DFT results

* clean m-HfO$_{2}$(001), Cl atom (bonded to Ti, and to 2 Hf of the surface) of intact adsorbed TiCl4, coverage 0.95 per nm²: PBEsol ΔSCF on r²SCAN+rVV10 geometries (remark: not checked against measurements; the surface is metastable, as it has a lower form; at best metastable, as a reacted form is lower) Cl 2p3/2 binding energy shift relative to Cl bonded to Ti in gas-phase TiCl$_{4}$ -1.12 eV